First-principles data

crystal & system & method & scissile F–P bond length in the transition structure [Å] & lower limit of the transition-state imaginary vibrational frequency [cm⁻¹] \\
\hline
MoS$_2$ monolayer in which one upper S atom in 16 is vacant & etch step PF3(g) → F (on 2 Mo) + PF2 (near the surface, with no covalent bond to it) (PF3 breaking its P-F bond), 1.40 nm² cell & r²SCAN+rVV10 & 2.16 & 364 \\